With MACE-MPA-0 (machine-learned potential), we obtain for Hf4Ti2SiGe3 [Amm2] (under uniaxial strain of +1.2% in the [100] direction) an E_strain of 1.150 meV atom⁻¹ and a uniaxial stress σ (positive in tension) of 1.743 GPa.